First-principles data

Compound  Symmetry  System  Method  Remark  Result
gas-phase reaction GaMe2(nPr) → GaHMe2 + propene  -  -  CCSD(T)//PBE0-D3(BJ)  the same calculation in ωB97M-V missed its lab check  one-step enthalpic barrier at 298 K 136.2 kJ mol⁻¹
wurtzite-structure Al₀.₆₇Sc₀.₃₃N with 16.7% of its cation sites occupied by Ga  -  (0001) layer biaxially strained by -2%, one Al₂₄Sc₁₆Ga₈N₄₈ quasirandom cell, no configurational averaging  HSE06 on r2SCAN+rVV10 geometries  this method missed its lab check  calculated energy gap (counting any defect levels) 4.8 eV
clean Si0.75Ge0.25(001)-2×1  -  band of the Si-H stretch of SiH2 bonded to two Si (2 modes per cell) at the reacting site after the step Si2H6(g) → Si2H5* + H* (at the two atoms of one dimer (bare Si and bare Si)), 2.4 nm² cell  PBEsol  the product may have lower forms  intensity-weighted centroid of the harmonic frequencies 2120 cm⁻¹
reduced-density amorphous InGaZnO₄ (ρ = 4.75 g cm⁻³)  -  hydroxyl's O at interstitial H (charge +1)  LAK ΔSCF on r2SCAN geometries  a learned potential made the glass; without the cell's charged background, about 0.2 eV higher per unit of positive charge; some sites aren't minima in HSE06; some sites include a lasting rearrangement of the glass  mean O 1s core-level binding-energy shift over 32 sites (relative to the O mean in the defect-free film) 1.83 eV; lowest O 1s core-level shift among 32 sites, relative to the mean O 1s binding energy of the defect-free film 1.04 eV; O 1s core-level shift (CLS) from the mean O 1s BE of the defect-free film, maximum across 32 sites 2.44 eV; O 1s XPS binding energy shift from the oxygen average of the defect-free film, mean of the 4 sites coordinated to 1 Ga and 1 Zn 1.82 eV; avg. ΔBE(O 1s) (4 sites bonded to 2 In, vs. mean O BE of the defect-free film) 1.72 eV; O 1s XPS binding energy shift from the oxygen average of the defect-free film, mean of the 3 sites coordinated to 2 In and 1 Ga 1.74 eV
gas-phase dissociative ionization e⁻ + PhOMe → OPh + CH3⁺ + 2 e⁻  -  parent molecule: anisole  PBE0-D3(BJ)//ωB97X-D3(BJ)  -  0 K thermochemical limit for the reaction 12.63 eV
fluorinated monoclinic HfO2(-111), with 18.3 F per nm²  -  ligand transfer F* + GaCl3 → Cl* + GaFCl2, which hands Cl to a top Hf atom (originally bonded to 5 F and 3 O), 1.31 nm² cell  transition-state theory on ωB97M-V//r2SCAN+rVV10  r2SCAN+rVV10 missed its lab check on barriers; a higher saddle may lie on the way; other bonds change too; the products lie above the transition state; the starting site has a lower form; the surface is metastable, as it has a lower form  log10 of the rate per vacant site in s⁻¹ for barrier crossing from the gas phase, 1 Torr and 150 °C 3.2; log10 of the rate per vacant site in s⁻¹ for barrier crossing from the gas phase, 1 Torr and 250 °C 2.7; log10 of the rate per vacant site in s⁻¹ for barrier crossing from the gas phase, 1 Torr and 350 °C 2.4; log10(k/s⁻¹) from the adsorbed state at 150 °C 3.8; log10(k/s⁻¹) from the adsorbed state at 250 °C 5.5; log10(k/s⁻¹) from the adsorbed state at 350 °C 6.6
gaseous SiCl3(NSi2H6)  -  name: trichloro(disilylamino)silane  CCSD(T)//ωB97X-D3(BJ)  not checked against measurements  vertical ionization potential 10.35 eV; adiabatic ionization potential 9.65 eV; adiabatic electron affinity E_ea 0.44 eV; anion VDE 2.79 eV
tungsten mononitride  Pm3̄m  copper interstitial migration  HSE06 on r2SCAN geometries  not checked against measurements; a lower path may be missing; a hybrid on so coarse a k-mesh is unreliable in a metal  activation energy for migration in three dimensions 4.71 eV
third transition state for cleavage of the Ga–As bond in the GaAs cluster model Ga(OH)₂(H₂O)-AsH₂ by HF₂⁻ in aqueous solution  -  3 further explicit waters, etchant at 1 mol/L, a path on which the metal first binds the new group; at this point: Ga-As breaks  B3LYP-D4/C-PCM  the vibrations don't confirm a saddle  Ga–As_LG distance (LG: leaving group) 3.195 Å; imaginary frequency magnitude 28 cm⁻¹
amorphous ternary oxide containing gallium and zinc in a mole ratio of 1 to 2  -  O atom (neighbours Ga at 1.87 Å (which has 4 O), Ga at 1.91 Å (4 O), Zn at 2.00 Å (4 O), Zn at 2.38 Å (5 O)), defect-free, melt-quenched sample 2  LAK ΔSCF on r2SCAN geometries  not checked against measurements; a learned potential made the glass  O 1s core-level binding energy shift relative to the O average in the defect-free film 0.34 eV
the reaction CH3* + O* → CH2* + OH* on Mo(111)  -  -  r2SCAN+rVV10//rev-vdW-DF2  the same calculation in rev-vdW-DF2 missed its lab check  barrier height from the separately adsorbed reactants 1.12 eV
clean RuAl(110) slab  -  surface Ru atom (bonded to 6 Al and 4 Ru, and to Cl of the adsorbate; 0.1 Å above the adsorbate-free surface's top heavy atom) beside intact adsorbed PCl3, θ = 1.00 nm⁻²  PBEsol ΔSCF on r2SCAN+rVV10 geometries  its lab check passed, but had no case like this; at best metastable, as a reacted form is lower  ΔBE(Ru 3d5/2) vs. the substrate peak 0.11 eV
H atom in an interstitial position near the boundary between orthorhombic Hf₀.₅Zr₀.₅O₂(100) and amorphous Al₂O₃  -  amorphous Al₂O₃ layer, 2.5 Å away from interface 2, bonded to 1 oxygen when the charge is +1 and to 2 aluminum when it is -1  r2SCAN  one site in one model; shallow levels aren't counted  favored charge state at E_F = E_V of orthorhombic Hf₀.₅Zr₀.₅O₂ 1 e; q_stable at E_F = E_CBM of orthorhombic Hf₀.₅Zr₀.₅O₂ -1 e
isolated slab with 6 metal-atom layers built from bulk P21/c ZrO₂ in the (100) orientation  -  each surface carrying 2 added HF per 28 Å²  HSE06 on r2SCAN+rVV10 geometries  not checked against measurements; sensitive to the arrangement of H; the k-mesh can miss a band edge  χ (bulk CBM, two-surface average) 3.53 eV
(101)-oriented α-cristobalite SiO₂ with a single-silanol surface concentration of 4.9 × 10¹⁴ cm⁻²  -  surface O atom (bonded to Si, and to Si of the adsorbate; 0.4 Å below the adsorbate-free surface's top heavy atom) beside the adsorbed product of the step O-H* + Si(OEt)4 → O-Si(OEt)3* + EtOH, θ = 0.61 nm⁻²  r2SCAN+rVV10  the product may have lower forms  O–Si bond length 1.61 Å; surface–adsorbate O–Si bond length 1.61 Å
gas-phase reaction Si(NMe2)3 → Si(NMe2)2 + NMe2  -  -  r2SCAN-D4//PBE0-D3(BJ)  not checked against measurements  bond dissociation enthalpy at 298 K 196.4 kJ mol⁻¹
amorphous In-Ga-Zn-O (In:Ga:Zn = 4:2:3)  -  O atom (bonded to 2 In and 1 Ga at 1.92 to 2.14 Å), defect-free, melt-quenched sample 2  LAK on r2SCAN geometries  such values missed their lab check; a learned potential made the glass  electric quadrupole coupling constant C_Q of the O-17 nucleus 6.00 MHz
interstitial H in amorphous In-Ga-Zn-O with an In:Ga:Zn atomic ratio of 2:1:1  -  mean of the values at the individual sites  HISS  a learned potential made the glass; not checked against measurements; leaves out levels buried in the valence band, so may be too shallow; some of its traps are shallow in r2SCAN, and may ionise in a larger cell  filled Kohn-Sham defect level relative to the conduction band minimum (charge -1, as a hydroxyl beside two trapped electrons) -1.25 eV
amorphous ternary oxide containing indium and zinc in a mole ratio of 1 to 1  -  O atom (neighbours Zn at 1.96 Å (which has 4 O), In at 2.07 Å (5 O), In at 2.12 Å (5 O); 2.57 Å from the defect) at interstitial H (charge -1; as H on metal; nearest metals Zn at 1.7 Å, In at 1.8 Å, Zn at 2.7 Å, Zn at 2.8 Å and Zn at 2.8 Å)  LAK on r2SCAN geometries  such values missed their lab check; a learned potential made the glass; usually not the lowest form at this charge  electric quadrupole coupling constant C_Q of the O-17 nucleus 5.65 MHz; asymmetry parameter of the nuclear quadrupole interaction 0.52
wurtzite-structure ZnO with 16.7% of its cation sites occupied by Mg  -  biaxially strained (0%) (0001) film, single Zn₄₀Mg₈O₄₈ SQS, coherent polarization reversal through the layered hexagonal phase  r2SCAN+rVV10  -  saddle-point volume per cation site 21.57 Å^3; axial ratio c/a of the saddle-point configuration 1.476; calculated energy gap (at the transition state) 1.9 eV
gallium nitride  -  V_Ga-V_N pair, +3 charge state, S = 3/2, symmetry close to Cs  r2SCAN on HSE06 geometries  a state with opposed spins is lower; the ground state is unsure  integrated spin density summed over all Ga sites -0.04 electrons; integrated spin density summed over all N sites 3.04 electrons
MFM capacitor at V = 0 (film: Pca21 HfO₂ (001), both electrodes: TaN (111) with N termination)  -  8 cation layers thick, TaN (NaCl structure) strained to the film's in-plane lattice, single-domain state, abrupt interfaces, polarization zero at cubic fluorite  TASK on r2SCAN+rVV10 geometries  the same calculation in r2SCAN+rVV10 missed its lab check; an electrode reconstructed; includes any change in the interface's bonding  ferroelectric modulation of the electron barrier height (polarisation away from minus towards the electrode) -1.70 eV
gas-phase ion-pair formation e⁻ + SiMe3(OiPr) → SiMe3⁺ + OiPr⁻ + e⁻  -  -  PBE0-D3(BJ)//ωB97X-D3(BJ)  not checked against measurements  0 K thermochemical limit for the reaction 9.43 eV
dissociation of adsorbed Ta(CH₃O)₄ into adsorbed Ta(CH₃O)₃ and CH₃O on the Si-terminated TaSi₂(101̄2) surface  -  -  harmonic transition-state theory on optB88-vdW//rev-vdW-DF2  the same calculation in rev-vdW-DF2 missed its lab check on barriers; the surface itself rearranges  log10 of the reverse rate coefficient in s⁻¹ per surface site at 300 °C, for unit coverages of the reacting species 5.7